Computed values

carbon in Fd-3m, no. 227, S_C, charge -1, spin 1/2, about C2v symmetry, nucleus: C with 4 C at 1.52 to 1.55 Å, 3.75 Å from the atom with the most spin, mean of 4 alike by HSE06 (remark: probably depends on the cell's size) => isotropic ¹³C hyperfine coupling a 26.7 MHz, axial ¹³C hyperfine coupling b (A∥ = a + 2b) 1.03 MHz, net spin on the atom (in its Voronoi cell) 0.012 electrons, net s spin on the atom (in its PAW sphere) 0.004 electrons, net p spin on the atom (in its PAW sphere) 0.005 electrons
4H-silicon carbide in P63mc, no. 186, Ru_i, 4H polytype, charge -1, spin 1/2, about C1 symmetry, nucleus: C with 4 Si at 1.85 to 1.89 Å, 4.7 Å from the atom with the most spin by r²SCAN on HSE06 geometries (remark: in a test radical the isotropic part was over 25% off the all-electron value) => isotropic ¹³C hyperfine coupling a 24.1 MHz, axial ¹³C hyperfine coupling b (A∥ = a + 2b) 2.18 MHz